{"formula": "Fe3Ru", "sg": "Imm2", "xc": "DFT-PBEsol", "mean separation ⟨d⟩ between iron and its 12 closest neighbors [angstrom]": 2.480}
{"formula": "HfMoSe2Te2", "case": "2D form", "xc": "DFT-PBEsol", "a [angstrom]": 3.555, "lattice parameter b [angstrom]": 6.111, "mean nearest-neighbour (NN) spacing [angstrom]": 2.629, "z_max − z_min of the atomic positions [angstrom]": 3.557, "mean separation ⟨d⟩ between molybdenum and its 6 closest neighbors [angstrom]": 2.658}
{"formula": "ordered W0.5Mo0.5O3", "sg": "P4mm", "case": "vanadium dopant on a Mo site, 1/4 substitution", "xc": "DFT-PBE", "a [angstrom]": 5.288, "lattice parameter c [angstrom]": 4.106, "avg. dopant–NN distance (5 neighbors) [angstrom]": 1.826, "change in average atomic volume [%]": -0.389}
{"formula": "HfSiC2", "sg": "R3m", "case": "(11-20) surface, 8.3 Å film", "xc": "DFT (LDA)", "remark": "doubtful: it includes the strain energy of another functional's geometry", "surface energy σ [J m-2]": 1.82}
{"formula": "In2SnSiO7", "sg": "Cm", "xc": "DFT-PBEsol", "average volume per atom [Å³/atom]": 13.3}
{"formula": "Li2Ga", "case": "(010) film, about 9 Å thick", "xc": "DFT-PBEsol", "work function Φ [eV]": 3.61}
{"formula": "MoGeSi", "sg": "I4mm", "case": "neutral antisite Mo on the Si sublattice (MoSi), 27-atom supercell", "xc": "DFT-PBE", "remark": "doubtful", "near-Fermi-level density of states (DOS, window half-width ≈ 0.4 eV) [states/eV per atom]": 0.365}
{"formula": "HfGeO4", "sg": "Cmmm", "case": "(100) facet, 6.5 Å thick film", "xc": "HSE06@PBE", "VBM depth below vacuum [eV]": 9.31}
{"formula": "ordered In0.2Ga0.8As", "sg": "I-4", "xc": "GFN1-xTB (tight binding)", "Voigt–Reuss–Hill shear modulus [GPa]": 26.97, "aggregate Young's modulus Y (VRH) [GPa]": 70.34, "elastic stiffness c11 [GPa]": 90.42, "elastic stiffness c12 [GPa]": 41.62, "elastic stiffness c13 [GPa]": 47.22, "elastic stiffness c33 [GPa]": 85.96}
{"formula": "Sn3SSe5", "sg": "P3m1", "xc": "PBE+D3(BJ)", "a [angstrom]": 3.812, "lattice parameter c [angstrom]": 17.93}
{"formula": "WSeTe", "sg": "Pm", "case": "2D form, 2L", "xc": "DFT (LDA)", "cleaving energy [J m-2]": 0.30}
{"formula": "C", "sg": "Fd-3m", "case": "(110) facet, 7.5 Å film with H-terminated surfaces", "xc": "DFT-r2SCAN", "VBM depth below vacuum [eV]": 3.20}
{"formula": "zinc-blende InAs", "case": "Mg dopant on an In site (MgIn), 12.5% Mg doping", "xc": "DFT-PBE", "a [angstrom]": 6.150, "avg. dopant–NN distance (4 neighbors) [angstrom]": 2.610, "change in average atomic volume [%]": -1.156}
{"formula": "YScInN3", "sg": "I4mm", "case": "(110) facet, 9.5 Å thick film", "xc": "DFT-PBE", "electron affinity (EA) [eV]": 3.00}
{"formula": "CsKNO8Br", "sg": "F222", "xc": "vdW-DF", "average volume per atom [Å³/atom]": 17.7}
{"formula": "GeBi4Te7", "sg": "P-3m1", "case": "neutral Te vacancy defect (VTe) (site 1 of 4), relative to the pure elements, supercell of 36 atoms", "xc": "r2SCAN+rVV10", "formation enthalpy [eV]": 1.82}